First-principles data

We ran DFT-PBE on a sheet of TaMoS4 (+0.5% uniaxial strain in its plane, at right angles to a shortest lattice vector) and found that its DOS within ~0.2 eV of EF is 0.441 states/eV per atom, its strain energy per atom is 0.246 meV/atom and its in-plane uniaxial stress (+ tensile, − compressive) is 0.571 N/m.

We ran RPBE on cubic LaZn in Pm-3m, cubic and found that its DOS within ~0.2 eV of EF is 1.059 states/eV per atom and its ⟨vF⟩ is 3.919 10⁵ m/s.

We ran DFT-PBEsol on Ni2TeSe in P-6m2 and found that its DOS within ~0.2 eV of EF is 0.615 states/eV per atom and its ⟨vF⟩ is 4.342 10⁵ m/s.

We ran SCAN on Mo2TiN3 in P-3m1 (at 1.5 GPa) and found that its DOS within ~0.2 eV of EF is 0.458 states/eV per atom.